harmonic transition-state theory on r²SCAN+rVV10//rev-vdW-DF2 gives N₂(ads) → 2 N(ads) on Mo(321) covered with 12.6 NH nm⁻² (periodic surface cell of 1.11 square nanometres) (remark: the same calculation in rev-vdW-DF2 missed its lab check on clean surfaces' barriers; the barrier may be too high, as the path starts above the reactants' lowest state; the layer rearranges into a higher form than its reference, and a lower one may exist) a log10(kf/s⁻¹) at 200 °C of 2.5, a log10(kf/s⁻¹) at 300 °C of 4.1, a log10(kf/s⁻¹) at 400 °C of 5.2 and a log10 kb (s⁻¹ per site, unit coverages) at 300 °C of -12.8.